Calculated properties

| Compound | Symmetry | Method | Result |
|---|---|---|---|
| Ge0.875Sn0.125/Si on Si0.375Ge0.625(001) | - | HSE06 + spin-orbit coupling | conduction-band offset (Si minus Ge₀.₈₇₅Sn₀.₁₂₅) -0.585 eV; valence-band offset (Ge₀.₈₇₅Sn₀.₁₂₅ minus Si) 0.976 eV; calculated band gap Eg of Si 0.711 eV |
| HfTi₃Fe₄Sb₄ | Pm, #6 | r²SCAN | incompressibility 103 GPa |